Computed values

CdMgSSe(11-20) surface [No. 156], 6.3 Å thick
functional: DFT (PBE)
remark: doubtful: it includes the strain energy of another functional's geometry
surface energy: 0.39 J/m2

InGaTe2 (indium gallium telluride) [No. 166], (11-20)-oriented surface, 4.2 Å thick
functional: DFT-LDA
CBM depth below vacuum: 4.98 eV

WVS4 (tungsten vanadium sulfide) [No. 187]
functional: DFT (PBE)
N(E) within ~0.4 eV of EF: 0.302 states/eV per atom
spin polarization P close to the Fermi level: -18.67 %
maximum spin magnetic moment on a single atom: 0.633 μB

NiSi2 (nickel disilicide) [No. 225], Fe on the Ni site, 1 out of 16
functional: PET-OMat-S (machine-learned potential)
ΔE_sub: -0.71 eV

M'-yttrium tantalate(010) surface, 16.3 Å thick
functional: DFT-LDA
ionisation energy: 7.92 eV

Ca2Pt3O8 [R-3m]
functional: HSE06@PBE
calculated largest energy gap near the Fermi level: 2.868 eV
calculated HOMO-LUMO energy gap ΔEHL: 2.868 eV

BiSnSbTe4 [No. 12], 2D sheet, 1-layer
functional: rev-vdW-DF2
ΔHf: -0.16 eV/atom

intermetallic CoPtNiAl3 [No. 12], Ir on the Pt site, 1 out of 4
functional: r2SCAN meta-GGA
remark: doubtful: it includes the strain energy of another functional's geometry
ΔE_sub: -0.19 eV

hcp ruthenium(0001) surface [No. 194], 8.6 Å thick
functional: DFT (PBE)
average distance from each atom to its closest neighbor: 2.604 Å
slab thickness between the outermost nuclei: 6.312 Å
minimum interatomic distance: 2.604 Å

BaCaAu2Si2 (barium calcium gold silicide) [No. 25], neutral N interstitial, periodic cell with 24 atoms
functional: DFT (PBEsol)
largest host-atom relaxation distance: 0.541 Å

AlIn3GaP5 (aluminum indium gallium phosphide) [No. 6]
functional: DFT (PBE)
ΔHf: -0.33 eV/atom

ZrSe2 [P-3m1], Sb substituting for Se, under +0.75% of biaxial strain in the (0001) plane, 1 in 18
functional: PBE+D3(BJ)
a: 3.768 Å
c-axis length: 6.014 Å
average bond length at the dopant site (3 nearest neighbors): 2.909 Å
lattice volume change on a per-atom basis: -0.148 %

Bi4Sb2TeS8, 2D sheet
functional: DFT (PBEsol)
average distance from each atom to its closest neighbor: 2.717 Å
out-of-plane distance between the outermost atoms: 6.846 Å
a: 3.989 Å
b-axis lattice constant: 20.69 Å
average distance between Te and its 3 nearest neighbours: 3.083 Å
average distance between S and its 3 nearest neighbours: 2.758 Å

Li5Cl3Br2 [No. 166]
functional: HSEsol
calculated largest energy gap near the Fermi level: 6.559 eV
calculated HOMO-LUMO energy gap ΔEHL: 6.559 eV

Zn3Cd2S3Te2 [No. 160], neutral Te monovacancy (site 2 of 2), vs. pure elements, 30 atoms/cell
functional: SevenNet-l3i5 (machine-learned potential)
energy of formation: 2.73 eV

ZrTe5 (zirconium pentatelluride) [No. 63]
functional: PBE+D3(BJ)
ΔHf: -0.48 eV/atom

intermetallic CoNiAl2(110) surface [No. 123], 6.1 Å thick
functional: DFT (PBE)
work function φ: 4.78 eV

Zr3Hf3SiC2N3(010) surface [No. 8], 15.0 Å thick
functional: r2SCAN meta-GGA
work function φ: 2.88 eV

rock-salt magnesium sulfide(001) surface [No. 225], 12.9 Å thick
functional: HSE06@PBE
calculated smallest valence-to-conduction band gap at the same k-point: 4.235 eV

SnSiGeC [No. 44]
functional: DFT (PBEsol)
N(E) within ~0.4 eV of EF: 0.326 states/eV per atom

In2AlP3 [I-4m2], (100) surface, 8.1 Å film
functional: PW91
remark: doubtful: it includes the strain energy of another functional's geometry
surface energy: 0.71 J/m2

B3AlP2As2 [Cm], (010) surface, 6.8 Å film
functional: DFT-LDA
ionisation energy: 5.31 eV

intermetallic PtAu(11-20) surface [No. 187], 7.0 Å thick
functional: DFT (PBEsol)
surface energy: 1.67 J/m2

HfGeTi2O8 [No. 143], N on the O site (next to 1 Hf and 1 Ti), 12.5% N doping
functional: r2SCAN meta-GGA
a: 5.974 Å
c-axis length: 9.797 Å
average bond length at the dopant site (2 nearest neighbors): 1.958 Å
lattice volume change on a per-atom basis: 2.871 %